Computed values

rhombohedral KNbO3 (R3m), at 2 GPa by HSE06@PBE → calculated minimum direct energy gap 4.713 eV
MgI2 (R-3m) by HSE06@PBE → calculated minimum direct energy gap 4.617 eV